Computed values

1. calcium platinum silicide Ca2PtSi2 (P4/mbm): r²SCAN absorption cross section per particle volume (C_abs/V) for a small sphere immersed in water, 400 to 700 nm 11 μm²/μm³, absorption cross section per particle volume (C_abs/V) for a small sphere immersed in water, 700 to 1350 nm 4.8 μm²/μm³
2. barium silver oxide Ba2AgO (P2_1/c): r2SCAN+rVV10 volume per atom 29.8 A^3/atom
3. Sr-Ir-Zn compound Sr3IrZn (Pmmn): r²SCAN mean imaginary dielectric constant ε₂ due to interband transitions at wavelengths of 800 to 2500 nm 20
4. magnesium titanium oxide MgTi3O6 (R-3): r2SCAN+U heat of formation -3.12 eV atom⁻¹